[DD-RSH-CAM] YAG (Y3Al5O12) (space group Ia-3d), interstitial Li (remark: a lower state may be missing; this method missed its lab check on levels): zero phonon line (hole capture at charge 0) = 7.32 eV, relaxation energy (hole capture at charge 0) = 1.08 eV, mean phonon energy (hole capture at charge 0) = 65 meV, lower bound on the Huang Rhys factor (hole capture at charge 0) = 16.7, classical barrier to nonradiative capture (hole capture at charge 0) = 9.00 eV, emission peak if radiative (hole capture at charge 0) = 6.24 eV
[HSE06] ordered Mg0.5Zn0.5Se (space group No. 115), point defect Ge_Se, an ordered alloy: zero phonon line (hole capture at charge -1) = 1.91 eV, relaxation energy (hole capture at charge -1) = 0.54 eV, mean phonon energy (hole capture at charge -1) = 26 meV, lower bound on the Huang Rhys factor (hole capture at charge -1) = 21.0, classical barrier to nonradiative capture (hole capture at charge -1) = 0.86 eV, emission peak if radiative (hole capture at charge -1) = 1.37 eV
[HSE06] 2H-molybdenum diselenide (space group No. 194), point defect Sc_Mo (remark: not checked against measurements): zero phonon line (electron capture at charge 0) = 1.13 eV, relaxation energy (electron capture at charge 0) = 0.04 eV, emission peak if radiative (electron capture at charge 0) = 1.09 eV, emission width at 300 K (electron capture at charge 0) = 0.10 eV
[HSE06] sphalerite (zinc sulfide), point defect Ni_Zn (remark: this method missed its lab check on levels): zero phonon line (hole capture at charge -1) = 2.29 eV, relaxation energy (hole capture at charge -1) = 0.27 eV, mean phonon energy (hole capture at charge -1) = 28 meV, lower bound on the Huang Rhys factor (hole capture at charge -1) = 9.4, classical barrier to nonradiative capture (hole capture at charge -1) = 3.84 eV, emission peak if radiative (hole capture at charge -1) = 2.02 eV
[r2SCAN with HSE06 band edges] ZrSiO4 (space group I41/amd), B on O's site: zero phonon line (hole capture at charge +2) = 3.54 eV, relaxation energy (hole capture at charge +2) = 1.75 eV, mean phonon energy (hole capture at charge +2) = 76 meV, lower bound on the Huang Rhys factor (hole capture at charge +2) = 23.2, classical barrier to nonradiative capture (hole capture at charge +2) = 0.45 eV, emission width at 300 K (hole capture at charge +2) = 0.90 eV